Simulation summary

Crystal & Symmetry & Case & Theory & D(E) averaged from about 0.4 eV below to about 0.4 eV above EF [states/eV per atom] \\
\hline
monoclinic Pt2Se5TaTe & Cm & - & LDA & 0.328 \\
rhombohedral As3La8PSe4 & R-3m & Sr substituting for La (Sr_La) (next to 2 As, 1 P and 3 Se), 1/16 substitution & HSE06 & 0.308 \\